First-principles data

Ti(C<sub>6</sub>H<sub>6</sub>)<sub>2</sub>(g) + 2 SiHCl<sub>3</sub>(g) = TiSi(s) + 2 C<sub>6</sub>H<sub>6</sub>(g) + SiCl<sub>4</sub>(g) + 2 HCl(g) by r2SCAN+rVV10//rev-vdW-DF2 (remark: this method missed its lab check, putting depositions too far uphill) => electronic reaction energy ΔE<sub>r</sub> 0.14 eV, free energy of reaction, ΔG<sub>r</sub>, at 200 °C and a partial pressure of 1 bar for each gas -1.01 eV, free energy of reaction, ΔG<sub>r</sub>, at 300 °C and a partial pressure of 1 bar for each gas -1.25 eV, free energy of reaction, ΔG<sub>r</sub>, at 400 °C and a partial pressure of 1 bar for each gas -1.49 eV